{"compound": "ZrSc2SrO6", "space_group": "Pmc2_1", "method": "r2SCAN meta-GGA", "remark": "doubtful: it includes the strain energy of another functional's geometry", "formation energy [eV per atom]": -3.63}
{"compound": "PdRbCsBr5Cl", "space_group": "Imm2", "method": "rev-vdW-DF2", "formation energy [eV per atom]": -1.32}
{"compound": "ScBa2SbS6", "space_group": "Fm-3m", "method": "PET-OMat-S (machine-learned potential)", "formation energy [eV per atom]": -1.27}
{"compound": "TiMo3S8", "space_group": "P-6m2", "method": "PET-OMAD-S (machine-learned potential)", "remark": "doubtful: it includes the strain energy of another functional's geometry", "formation energy [eV per atom]": -1.03}
{"compound": "Y2GeSiO7", "space_group": "Pm", "method": "DFT (PBE)", "formation energy [eV per atom]": -2.90}
{"compound": "ordered Hg0.5Zn0.5Te", "space_group": "Pm", "method": "DFT (PBEsol)", "formation energy [eV per atom]": -0.08}
{"compound": "ordered Ba0.5Sr0.5NbO3", "space_group": "P4/mmm", "method": "r2SCAN meta-GGA", "formation energy [eV per atom]": -3.11}
{"compound": "FeNaH4", "space_group": "Cmmm", "method": "rev-vdW-DF2", "formation energy [eV per atom]": 0.16}
{"compound": "ordered Hf0.5Ti0.5NbO4", "space_group": "Cmm2", "method": "MACE-MPA-0 (machine-learned potential)", "formation energy [eV per atom]": -2.99}
{"compound": "ordered Cd0.75Hg0.25S", "space_group": "Cmmm", "method": "DFT (PBEsol)", "formation energy [eV per atom]": -0.41}
{"compound": "θ-CuAl2", "method": "PBE+D3(BJ)", "remark": "doubtful: it includes the strain energy of another functional's geometry", "formation energy [eV per atom]": -0.14, "experiment": "formation enthalpy = -40.2 kJ/mol (θ)"}
{"compound": "Al3Ga3N5P", "space_group": "P3m1", "method": "DFT (PBE)", "formation energy [eV per atom]": -0.72}